{"compound": "MoNbTe4", "space_group": "P-6m2, #187", "system": "neutral native molybdenum interstitial, 24-atom cell, from the pure elements", "method": "PET-OMAD-S (machine-learned potential)", "remark": "doubtful: it includes the strain energy of another functional's geometry", "formation energy [eV]": 1.2}
{"compound": "L10 PdNi", "space_group": "P4/mmm, #123", "system": "(110) face, 9.4 Å film", "method": "PBEsol", "work function [eV]": 5.1}